Simulation summary

SrRh in #141; r²SCAN (remark: the magnetic order is undecided); largest atomic moment 0.28 μB; magnetisation 0.05 T; size of the spin polarisation at Fermi level 14 %; lead of parallel spins over the best other order 1 meV per magnetic atom
W3Ge in P4/nmm, no spin; r²SCAN; volume 15.5 Å³ per atom
GeO2 (germanium dioxide) in #230; HSE; calculated band gap 4.88 eV [measured: GeO2 (rutile, P42/mnm): band gap = 4.6 eV]
Y16Ni15ThO56 in #166; r2SCAN+U; density 5.88 g/cm³; energy above competing phases 95 meV/atom